We ran GGA-PBE on Ti2Mo2CN3 (P3m1) (uniaxially strained by -1% along [0001]) (remark: doubtful) and found that its magnetization M is 0.2 Bohr magnetons per atom. We ran PBE0 on α-quartz-type iron phosphate (-1.5% biaxial strain in (11-20), no Poisson relaxation) (remark: not the ground state) and found that its magnetization M is 0.8 Bohr magnetons per atom. We ran GGA-PBE on Lu3Ni2Ge2 (Pbcm) and found that its magnetization M is 0.0 Bohr magnetons per atom. We ran GGA-PBE on Na2VF6 (C2/m) and found that its magnetization M is 0.1 Bohr magnetons per atom.